When a sheet of GeP (two layers, parallel, P over Ge) is calculated with HISS, the ionization potential is 5.94 eV.

When an atomically thin sheet of Po3Bi2 (parallel bilayer, Po-on-Po stacking) is calculated with rev-vdW-DF2, the ionization potential is 4.83 eV.

We ran vdW-DF-C09 on an atomically thin sheet of lutetium oxybromide (bilayer, parallel stacking, Br over O) and found that its ionization potential is 7.03 eV.

When an atomically thin sheet of HfSSe (180°-twisted bilayer, Se-on-S stacking) is calculated with rev-vdW-DF2 (remark: doubtful), the ionization potential is 5.88 eV.

When an atomically thin sheet of NbS2H (2L, θ = 180°, S atop S) is calculated with r²SCAN+rVV10, the ionization potential is 6.64 eV.

We ran HSE06+D3 on a sheet of BSe and found that its ionization potential is 6.16 eV.

We ran DFT-LDA on an atomically thin sheet of nickel dioxide and found that its ionization potential is 8.36 eV.

We ran HISS on an atomically thin sheet of SnHgSe2 (180°-twisted bilayer, Se-on-Sn stacking) (remark: doubtful) and found that its ionization potential is 4.36 eV.

We ran HSE06+D3 on an atomically thin sheet of silicon phosphide (bilayer, 180° twist, P above a hollow site) and found that its ionization potential is 6.01 eV.

We ran HSE06+D3 on an atomically thin sheet of gallium(II) selenide (2L, θ = 180°, Se atop Se) and found that its ionization potential is 6.06 eV.

We ran HLE17 on a sheet of ZrSeHI (two layers, parallel, Se over H) (remark: doubtful) and found that its ionization potential is 4.46 eV.

We ran v2-sregTM on an atomically thin sheet of PbZnSeTe (180°-twisted bilayer, Se-on-Zn stacking) (remark: doubtful) and found that its ionization potential is 5.42 eV.

We ran r²SCAN-L on an atomically thin sheet of GaAlSeS (remark: doubtful) and found that its ionization potential is 5.62 eV.

When an atomically thin sheet of InGaSe2 (2L, θ = 180°, Se atop Se) is calculated with HSE06+D3(BJ) (remark: doubtful), the ionization potential is 5.97 eV.

We ran rVV10 on an atomically thin sheet of Ca2In2S5 and found that its ionization potential is 5.78 eV.

We ran DFT-LDA on an atomically thin sheet of SrH2S2 (2L, θ = 180°, H atop H) and found that its ionization potential is 5.30 eV.

We ran HSE06+D3 on an atomically thin sheet of GaTeSiAs (remark: doubtful) and found that its ionization potential is 5.85 eV.

We ran PBEsol+D3(BJ) on an atomically thin sheet of silicon disulfide (parallel-stacked bilayer with S directly above non-interfacial S) and found that its ionization potential is 6.27 eV.

We ran r²SCAN+rVV10+SOC on an atomically thin sheet of PbAt2 (bilayer, parallel stacking, At over Pb) and found that its ionization potential is 5.22 eV.

We ran rev-vdW-DF2 on an atomically thin sheet of In2SeS (bilayer, parallel stacking, S over In) (remark: doubtful) and found that its ionization potential is 5.84 eV.

We ran HSE06+D3 on a sheet of Te2Se (two layers, parallel, Te over Te) (remark: doubtful: a label or description may not fit the structure that was computed) and found that its ionization potential is 5.95 eV.

We ran mBEEF on an atomically thin sheet of PbZnSe2 (remark: doubtful) and found that its ionization potential is 3.28 eV.

We ran rVV10 on an atomically thin sheet of CaMgSbI (bilayer, parallel stacking, I over Sb) and found that its ionization potential is 5.26 eV.

We ran HSE12s on a sheet of Sb2S2Te and found that its ionization potential is 6.24 eV.